Within SCAN+rVV10, RbLiGeF6 (P312) is found to have a volume per atom of 15 Å³/atom.